DFT results

rearranged form of amorphous SiO2 with F, recoil ejection of F from the surface, kick along the outward normal to the F atom, which has 1 F-Si bond to the surface and is outermost, 1.45 nm² cell at 0 K, one trajectory after a recoil of 8.741 eV by r²SCAN molecular dynamics (remark: a learned potential made the glass) -> ΔPE at 5.93 fs 1.75 eV, ΔPE at 12.92 fs 3.87 eV, ΔPE at 21.68 fs 5.56 eV, ΔPE at 32.79 fs 6.53 eV, ΔPE at 46.16 fs 6.90 eV, ΔPE at 61.28 fs 7.22 eV
bare Pt(111), one impact of a neutral 6.8 eV Xe atom, incident at 45° from the normal, on a line that passes 0.92 Å from Pt at the top and 1.05 Å from Pt at the top, slab at 0 K, depths below the host's highest atom, negative above it by r²SCAN molecular dynamics (remark: one trajectory, not a mean) -> ΔPE at 123.1 fs 3.30 eV, ΔPE at 140.4 fs 1.72 eV, ΔPE at 199.7 fs 1.79 eV, ΔPE at 228.5 fs 2.10 eV, ΔPE at 257.2 fs 1.83 eV, ΔPE at 315.1 fs 1.48 eV
initially bare Cu(111), then modified (added F: 4.6 per nm²), recoil ejection of F from the surface, kick along the outward normal to the F atom, which has 3 F-Cu bonds to the surface and is outermost, 0.66 nm² cell at 0 K, one trajectory after a recoil of 4.279 eV by r²SCAN molecular dynamics (remark: the fragment may still share charge with the slab where its flight was stopped) -> ΔPE at 8.35 fs 0.74 eV, ΔPE at 18.13 fs 1.89 eV, ΔPE at 28.1 fs 2.65 eV, ΔPE at 42.79 fs 3.14 eV
fluorinated monoclinic HfO2(-111), with 18.3 F per nm², one impact of a neutral 50 eV Ar atom, incident along the normal, on a line that passes 1.14 Å from F 1.0 Å above the top and 1.30 Å from Hf 0.5 Å below the top, slab at 0 K, depths below the host's highest atom, negative above it by r²SCAN molecular dynamics (remark: one trajectory, not a mean) -> ΔPE at 27.4 fs 21.88 eV, ΔPE at 28.3 fs 22.55 eV, ΔPE at 45.5 fs 26.53 eV, ΔPE at 114.2 fs 28.41 eV, ΔPE at 239.1 fs 25.34 eV, ΔPE at 323.1 fs 20.45 eV
Si(100)-(2×1):H with one H per dimer Si atom, one impact of a neutral 25 eV He atom, incident along the normal, on a line that passes 1.92 Å from Si 1.2 Å below the top and 0.14 Å from Si 2.5 Å below the top, slab at 0 K, depths below the host's highest atom, negative above it by r²SCAN molecular dynamics (remark: the pseudopotentials make the closest collision's repulsion too low; one trajectory, not a mean) -> ΔPE at 12.1 fs 15.36 eV, ΔPE at 13.1 fs 21.87 eV, ΔPE at 18.8 fs 2.69 eV, ΔPE at 23.6 fs 3.56 eV, ΔPE at 30.8 fs 4.76 eV, ΔPE at 35.6 fs 5.02 eV
pristine W(100), one impact of a neutral 8 eV He atom, incident along the normal, on a line that passes 1.63 Å from W at the top and 1.06 Å from W 1.5 Å below the top, slab at 0 K, depths below the host's highest atom, negative above it by r²SCAN molecular dynamics (remark: one trajectory, not a mean) -> ΔPE at 0.7 fs 0.04 eV, ΔPE at 4 fs 0.16 eV, ΔPE at 7.4 fs 0.46 eV, ΔPE at 10.8 fs 1.16 eV, ΔPE at 14.6 fs 2.67 eV, ΔPE at 19 fs 4.49 eV
bare Ru(0001), one impact of a neutral 25 eV Ar atom, incident along the normal, aimed at a point 0.1 Å from the highest Ru atom, on a line that passes 0.10 Å from Ru at the top and 1.48 Å from Ru 2.0 Å below the top, slab at 0 K, depths below the host's highest atom, negative above it by r²SCAN molecular dynamics (remark: one trajectory, not a mean) -> ΔPE at 1.2 fs -0.03 eV, ΔPE at 7.1 fs -0.04 eV, ΔPE at 13 fs 0.07 eV, ΔPE at 19 fs 1.11 eV, ΔPE at 25.5 fs 13.08 eV, ΔPE at 28.4 fs 18.84 eV
rearranged a-Si3N4 slab with NH2 and NH species, one impact of a neutral 25 eV Ar atom, incident along the normal, on a line that passes 1.32 Å from N 3.1 Å below the top and 1.86 Å from N 2.8 Å below the top, slab at 0 K, depths below the host's highest atom, negative above it by r²SCAN molecular dynamics (remark: one trajectory, not a mean; a learned potential made the glass) -> ΔPE at 1.2 fs -0.03 eV, ΔPE at 7.1 fs -0.02 eV, ΔPE at 13 fs 0.10 eV, ΔPE at 19 fs 1.02 eV, ΔPE at 25.2 fs 4.86 eV, ΔPE at 33.8 fs 13.09 eV